Simulation summary

Task: estimate the r2SCAN meta-GGA result for substitutional B on the Ga site complexed with substitutional In on the Ga site (B_Ga–In_Ga) in GaN (gallium nitride) (charge 0, C1 symmetry, local vibrational mode: the highest of 7 found about its light atoms) (remark: the defect has a further local mode, which wasn't calculated; may lie within the host's longitudinal optical band).
Answer: fraction of the mode's kinetic energy localized on the defect's B atom 0.49, modal KE fraction (N neighbour, 1.69 Å from defect B) 0.10, modal KE fraction (N neighbour, 1.68 Å from defect B) 0.08, modal KE fraction (N neighbour, 1.64 Å from defect B) 0.07, modal KE fraction (N neighbour, 1.62 Å from defect B) 0.05 and vibration angle of the defect's B atom with respect to the c-axis 77 degrees

Task: estimate the r2SCAN meta-GGA result for substitutional Al on the La site (Al_La) in hexagonal La2O3 (P-3m1) (charge -1, Cs but nearly C3v symmetry, local vibrational mode: the highest of 4).
Answer: fraction of the mode's kinetic energy localized on the defect's Al atom 0.43, fraction of the mode's kinetic energy on an O atom 1.79 Å from the defect's Al (larger fraction of 2 such atoms) 0.31, proportion of the vibrational mode's kinetic energy carried by an O neighbour 1.79 Å away from the Al of the defect (lesser share of 2 such neighbours) 0.21 and vibration angle of the defect's Al atom with respect to the c-axis 89 degrees

Task: estimate the r2SCAN meta-GGA result for substitutional N on the P site complexed with substitutional Si on the In site (N_P–Si_In) in InP (indium phosphide) (charge +1, C3v symmetry, local vibrational mode: the 5th highest of 6, in a phonon gap).
Answer: proportion of the vibrational mode's kinetic energy carried by an In neighbour 2.42 Å away from the N of the defect (lesser share of 2 such neighbours) 0.02 and angle of the mode eigenvector to a ⟨111⟩ axis at the defect's silicon atom 6 degrees

Q: What does r2SCAN meta-GGA give for P on Ge's site next to Si on Ge's site in diamond-cubic Ge (Fd-3m) (at the measured lattice, charge +1, C3v symmetry, local vibrational mode: the highest of 3, shared by the defect's Si and P)?
A: The fraction of the mode's kinetic energy localized on the defect's Si atom is 0.51, the fraction of the mode's kinetic energy localized on the defect's P atom is 0.45 and the angle of the mode eigenvector to a ⟨111⟩ axis at the defect's silicon atom is 1 degrees.